Calculated properties

1. Ni6Co11Y2 in R-3m, pair: Co Ni: PET-OMATPES, in a cluster expansion on structures that the potential relaxed and DFT didn't disordering temperature from a cluster expansion fitted to a machine-learning potential 583 K, temperature of complete disorder from a cluster expansion fitted to a machine-learned potential 2866 K, cluster-expansion antisite content at 1000 K based on a machine-learning force field 42.5 %, E_ord (MLIP-CE) 32 meV per atom